Simulation summary

Formula & Symmetry & System & Theory & Remark & Result \\
\hline
TiSi2 & Cmcm & W on Ti's site & LAK + defect scattering theory & not checked against measurements & Δρ_0,avg/c in the dilute limit 24.9 μΩ cm per at.% \\
amorphous SiCN:H dielectric whose H atomic fraction is 39% (represented by Si36N22C28H54) & - & reaction Si-C + CH3OH → Si-OCH3 + H-C of one molecule with one Si-C bond, attack on Si bonded to 1 N and 3 C, cleaving one typical 1.87 Å bond to C that carries 2 H and 2 Si, at 105°, 113° and 117° to that bond & rev-vdW-DF2 on r2SCAN+rVV10 geometries & barely checked against measurements; the glass is a bond-switching model; probably about 0.2 eV too low, to judge by coupled cluster on molecules & reaction barrier measured from the free molecule and the empty glass 2.37 eV; ΔE‡ relative to the molecule's lowest minimum beside the bond 2.86 eV \\
the reaction CH3N(C)CH2* → CH3NC* + CH2* on Mo(110) & - & - & rev-vdW-DF2 & - & N-C separation at the saddle point for the dissociating bond 1.93 Å; magnitude of the TS imaginary frequency with the slab atoms held fixed 479 cm-1; Bader charge on the adsorbate in the transition state (net) -1.36 e; ZPE correction to E_a,fwd -0.12 eV \\
alpha-AlF3 & R-3c & interstitial Cl & r2SCAN with HSE06 band edges & a lower state may be missing; the host's gap may be too narrow; the guest may have taken a host atom's site & (0/−) acceptor level above the valence band 5.43 eV; (0/−) acceptor level below the conduction band 5.09 eV \\
first transition structure for H3O⁺-assisted scission of the Si-O bond of Si(OH)3-OSi(OH)F2, a molecular model of SiO2, by HF in water & - & 3 further explicit waters, etchant at 1 mol/L, its parts already together, associative path; at this point: Si-F forms and 2 H transfers & B3LYP-D4/C-PCM & - & length of the Si–O bond to the leaving group 1.631 Å; magnitude of the imaginary frequency ν‡ 223 cm-1; length of the forming Si–F bond 2.204 Å; bond angle between the attacking and departing groups 82 deg \\
monoclinic indium gallium zinc oxide (InGaZnO4) & #10 & (Al_Ga + Zn_Ga) complex, Ga and Zn ordered in rows, charge 0, spin 1/2, about Cs symmetry, nucleus: In with 6 O at 2.15 to 2.27 Å, 3.12 Å from the atom with the most spin & DD-PBE0 on HSE06 geometries & the isotropic part lacks core polarization & isotropic hyperfine coupling constant a_iso for ¹¹⁵In -12.7 MHz; anisotropic ¹¹⁵In hyperfine interaction constant b (A∥ = a + 2b) -0.63 MHz \\
cubic nickel monoaluminide (NiAl) & #221 & unsupported (110) film with a thickness of 0.61 nm, made, 3 layers of atoms, upper face decorated with ordered fluorine adatoms at an areal density of 8.6 nm⁻² & r2SCAN & - & perpendicular offset Δz of F above the highest-lying atom of the film 1.25 Å; shortest F(ads)–Al interatomic distance 1.90 Å \\
aqueous oxidation of the Si-Si bond of Si(AsH2)(SiH3)(OH)-SiH3 (a cluster model of silicon with arsenic) by peracetic acid & - & with 3 extra water molecules treated explicitly, 1 mol L⁻¹ etchant, oxidation via a multistep mechanism & PBE0-D3(BJ)/SMD//B3LYP-D4 & this method missed its lab check; the change with temperature is unreliable & lg(k/s⁻¹) per bond from Eyring theory at 80 °C and c(etchant) = 1 mol/L -0.1 \\
monoclinic Al7BN8 & #8 & Ta_B center, alloy with an ordered atomic arrangement & DD-RSH-CAM & spin-orbit coupling matters here, and is left out; less sure for a partly filled d or f shell & (2+/+) double donor level above the valence band 3.49 eV; (2+/+) double donor level below the conduction band 2.42 eV; (+/0) donor level above the valence band 4.13 eV; (+/0) donor level below the conduction band 1.79 eV \\
O vacancy that has trapped two H in amorphous Ga2O3 & - & no. of sampled sites that can trap electrons: 8, Fermi level position: CBM & DD-PBE0 & a learned potential made the glass; not checked against measurements & fraction of sites with stable charge state 0 100 % \\
bare Mo(110) versus amorphous Si3N4 with 4.3 NH2 and 4.3 NH per nm² & - & initial uptake of tricarbonyl(cycloheptatriene)molybdenum after the inhibitor ethanol (100 Pa; a layer with a one-molecule gap in each cell wherever it stays), precursor at 10 Pa & transition-state theory on r2SCAN+rVV10 (no better than guessing on published processes) & this method missed its lab check on sticking probabilities; first steps on ideal surfaces, not a film's selectivity; one patch of a glass that a learned potential made; the slab has a lower form; this approach missed its lab check on selectivity; uptake on Mo(110) is rough; uptake on Si3N4 is rough & log10 of the uptake selectivity for Mo(110) over Si3N4 (ratio of rates) at 150 °C -0.1; log10 of the uptake selectivity for Mo(110) over Si3N4 (ratio of rates) at 250 °C -0.5; log10 of the uptake selectivity for Mo(110) over Si3N4 (ratio of rates) at 350 °C -0.8 \\
fluorinated wurtzite ZnO(10-10), with 11.9 F per nm² & - & ligand transfer F* + TiCl4 → Cl* + TiFCl3, which hands Cl to a top Zn atom (originally bonded to 4 F and 1 O), 1.34 nm² cell & r2SCAN+rVV10 & this method missed its lab check on barriers; a higher saddle may lie on the way; a ligand has nearly transferred in the adsorbed state; a lower path may exist; the barrier may be largely the molecule's release from another site; the saddle covers only part of the step; the surface is metastable, as it has a lower form & activation barrier relative to the adsorbed state 0.96 eV \\
α-cristobalite SiO2(101) slab with single (Q3) silanols at a coverage of 4.9 nm⁻² & - & O atom (in C6H20Hf2N3O3; bonded to H and 2 Hf) of the adsorbed product of the step Hf-O-H* + Hf(NMe2)4 → Hf-O-Hf(NMe2)3* + HNMe2 (earlier: HfCl4 binds at O-H and loses Cl as HCl, then H2O replaces the grafted group's Cl with OH, releasing HCl (three times)), θ = 0.61 nm⁻² & r2SCAN on r2SCAN+rVV10 geometries & the product may have lower forms & net Bader charge of the oxygen atom in the ground state -1.33 e; QTAIM charge of O in the presence of the core hole, including the hole's charge -0.83 e; change in adsorbate Bader electron population from the ground state to the core-hole state (overestimates electron transfer) 0.13 \\
Ge(100)-(2×1) surface made up of H–Ge–Ge–OH dimers with all OH groups on one side of the row & - & gain peak (mostly the O-H stretch of OH bonded to Ge) in the infrared difference spectrum (after less before, reacting groups only, field normal to the surface, 20 cm-1 line width) of the step O-H* + SiMe3(NMe2) → O-SiMe3* + HNMe2, in-plane cell area of 1.3 nm² & r2SCAN+rVV10 & the product may have lower forms & vibrational frequency in the harmonic approximation 3781 cm-1 \\
SrTiO3 (perovskite, 4 f.u. cell, 3 Ba in place of Sr) & - & lowest arrangement found, (001) film at +3% biaxial strain, space group Pmm2 & r2SCAN+rVV10 & not checked against measurements; for one orientation of the dopants & maximum oxygen offset with respect to its site in the ideal structure 0.08 Å \\
ligand redistribution ScCl3(g) + AlI3(g) → ScCl2I(g) + AlClI2(g) & - & - & ωB97X-D3(BJ) & - & first reactant's reacting Sc–Cl bond length 2.27 Å; Mayer bond index for the Sc-Cl bond that reacts in the first reactant 1.09; Hirshfeld atomic charge on scandium in reactant 1 0.70 e; d(Al–I) of the reacting bond in the second reactant 2.43 Å; MBO of the reacting Al–I bond in reactant 2 1.29; Hirshfeld charge of the aluminum atom in the second reactant 0.35 e \\